formula, functional, shortest distance across [Å], interface dipole [eV]
Pd(110) [Fm3̄m] on top of InGaZnO₄(112̄0) [R3m], r²SCAN+rVV10, 2.03, 0.0413
Nb₃Te₄(101̄0) [P6₃/m] on top of InSb(110) [F4̄3m], r²SCAN+rVV10, 2.84, -0.642